First-principles data

Q: What does r2SCAN+rVV10 give for the cesium chromium fluoride Cs$_{3}$CrF$_{6}$ (Fm$\bar{3}$m)?
A: The formation energy is -3.2 eV per atom.

Task: estimate the WC result for Au substituting for Ti (site 2 of 2) in D024 TiPd3 (P63/mmc) (1 in 12) (remark: doubtful: it includes the strain energy of another functional's geometry).
Answer: substitution energy 1.8 eV

Q: What does HSE give for a slab model of the (11$\bar{2}$0) surface of SrGeF (~8 Å thick, indexed on the ordered crystal's axes, outermost Ge replaced by Sn)?
A: The ionization energy is 3.8 eV.

Task: estimate the LDA result for ordered Pt$_{2}$ZnSi$_{0.5}$Ge$_{0.5}$ (Pm) (remark: doubtful: it includes the strain energy of another functional's geometry).
Answer: energy of mixing from Pt2ZnSi and Pt2ZnGe in the P21/m structure 7.790 meV/atom